DFT results

Q: What does r²SCAN+rVV10 give for RaHfS$_3$ (Pm-3m)?
A: The formation energy per atom is -2.1 eV per atom.

Task: estimate the r2SCAN meta-GGA result for Y3Co2 (Pnnm).
Answer: Drude plasma frequency 1.08 eV, square root of the mean-square Fermi velocity 1.26 ×10⁵ m/s, product of resistivity and mean free path 60.3 ×10⁻¹⁶ Ω m², ħω_p,min 0.99 eV, plasma frequency along the direction where it is highest 1.14 eV and product of resistivity and electron mean free path along the most favourable axis 56.8 ×10⁻¹⁶ Ω m²